Computed values

gas-phase electron-impact dissociative ionization e + IrClBr → IrCl⁺ + Br + 2e
functional: r2SCAN-D4//ωB97X-D3(BJ)
remark: not checked against measurements; includes a large, rough spin-orbit shift
thermochemical threshold at 0 K: 12.74 eV

CCHCH<sub>2</sub>CCCH<sub>2</sub>CH<sub>2</sub>CO* → CCHCHCCCH<sub>2</sub>CH<sub>2</sub>CO* + H* on Ir(211)
functional: rev-vdW-DF2
remark: this method missed its lab check
activation energy from the adsorbed reactant: 0.67 eV

SiH<sub>3</sub>F* dissociation into SiH<sub>2</sub>F* and H* on the Si-terminated C49-TiSi<sub>2</sub>(021) surface (a < c < b)
functional: harmonic transition-state theory on RPBE//rev-vdW-DF2
log10(k<sub>rev</sub>/s⁻¹) at 300 °C, per site at unit coverages: 4.2
reactive sticking coefficient at 300 °C (log10): -6.6

WBe<sub>12</sub> in I4/mmm, cell and coordinates from the r²SCAN meta-GGA
functional: LAK
Sharvin conductance per unit area through the (001) plane: 0.380 ×10¹⁵ S/m²
Sharvin conductance per unit area through the (100) plane: 0.264 ×10¹⁵ S/m²
Sharvin conductance per unit area through the (110) plane: 0.278 ×10¹⁵ S/m²
Sharvin conductance per unit area through the (101) plane: 0.354 ×10¹⁵ S/m²
Sharvin conductance per unit area through the (111) plane: 0.339 ×10¹⁵ S/m²